1. NbBiPb2O6 (space group P4/mmm): optB86b-vdW (remark: doubtful: it includes the strain energy of another functional's geometry) ΔEf -1.61 eV atom⁻¹